{"formula": "In2Pt2Sr", "sg": "P21/m", "xc": "HISS+SOC", "density of states within about 0.2 eV of the Fermi level [states/eV per atom]": 0.383}
{"formula": "CsCl-type RuTi", "case": "Sr_Ti center, substitution level 1/16", "xc": "DFT-HSE06", "remark": "doubtful: it includes the strain energy of another functional's geometry", "substitution energy [eV]": 5.52}
{"formula": "BaPdAg2In4", "sg": "R-3m", "case": "(10-10) surface, 4.0 Å film", "xc": "DFT-PBEsol", "surface energy [J/m²]": 0.84}
{"formula": "Co5Nb4Sb5", "sg": "I-4", "case": "Sb_Co^0 center (7-fold site), 28-site supercell", "xc": "r2SCAN+rVV10", "remark": "doubtful: the moment doesn't fit the electron count, so bands are partly filled on this k-mesh", "net spin moment of the cell [μB]": 1.109, "largest spin moment on one atom [μB]": 0.267}